(001)-oriented orthorhombic FeCa<sub>3</sub>N<sub>3</sub> surface (Cmcm, orthorhombic), film 12.4 angstroms in thickness
functional: DFT-HSE06
CBM depth below vacuum: 3.01 eV

monoclinic Ga<sub>8</sub>TeSe<sub>3</sub>S<sub>4</sub> (Pm, monoclinic), neutral Ga-on-Se antisite defect (GaSe) (site 2 of 3), vs. pure elements, 32 atoms/cell
functional: HSE06+D3(BJ)
remark: doubtful: it includes the strain energy of another functional's geometry
E<sub>f</sub>: 3.53 eV